Simulation summary

According to rSCAN, CSi9 (I-4, tetragonal) (shear strain of +1.5% between the [100] and [001] directions) has a calculated direct gap Eg,dir of 1.353 eV.

Experimentally, LuLaO3 (perovskite, Pnma) has an optical gap of 5.6 eV. According to r²SCAN, LuLaO3 (P3m1, trigonal) has a calculated direct gap Eg,dir of 4.870 eV.

At the HSE level, NiHfSi (F-43m, cubic) (+2.25% strain along [001], no Poisson relaxation) shows a calculated direct gap Eg,dir of 1.522 eV.

At the GW (G₀W₀@PBE) level, Al2GaYN4 (P3m1, trigonal) shows a calculated direct gap Eg,dir of 3.463 eV.